Q: What does r²SCAN give for VRuFeIn (F-43m) (on the lattice of TaRuFeIn) (remark: doubtful)?
A: The average electron speed at the Fermi level is 2.892 10⁵ m/s, the electron spin polarization in an energy window around E_F is -19.87 %, the maximum atom-resolved spin moment is 2.704 μB and the Poisson's ratio (Hill) is 0.401.

Task: estimate the DFT-LDA result for tetragonal Pd2PtYb (P4/mmm, #123) (under biaxial strain of +1.6% in the (001) plane).
Answer: average electron speed at the Fermi level 0.673 10⁵ m/s

Q: What does r²SCAN give for tetragonal GaNi3 (I4/mmm, #139) ([110] axis strained by +1.5%, remaining dimensions unchanged)?
A: The average electron speed at the Fermi level is 1.774 10⁵ m/s, the energy difference ΔE with respect to the unstrained lattice is 2.261 meV atom⁻¹ and the applied uniaxial stress (σ > 0 for tension) is 4.268 GPa.

Task: estimate the HSE result for NiAs-type scandium monotelluride (remark: doubtful).
Answer: average electron speed at the Fermi level 5.130 10⁵ m/s

Task: estimate the r²SCAN result for tetragonal FeHf2In (P4/mmm, #123) (remark: doubtful).
Answer: average electron speed at the Fermi level 2.785 10⁵ m/s

Q: What does DFT-LDA give for tetragonal CuHfNb2 (P4/mmm, #123) (remark: doubtful)?
A: The average electron speed at the Fermi level is 2.833 10⁵ m/s.

Task: estimate the GGA-PBEsol result for cubic Cu3Nb (Pm-3m, #221) (at the lattice parameters of NbRu3).
Answer: average electron speed at the Fermi level 2.035 10⁵ m/s and electron spin polarization in an energy window around E_F -5.78 %

Q: What does r²SCAN give for trigonal Ag2CuIn (P3m1, #156) (at 4 gigapascals)?
A: The average electron speed at the Fermi level is 11.27 10⁵ m/s.